{"compound": "SnPtS₄", "system": "2D sheet, biaxial strain ε∥ = +1.2%", "method": "GGA-PBE", "calculated lowest direct bandgap [eV]": 1.726}
{"compound": "Al₃NP₂", "space_group": "I-4m2", "method": "r²SCAN", "remark": "without LO-TO splitting", "highest Γ-point phonon frequency [1/cm]": 556}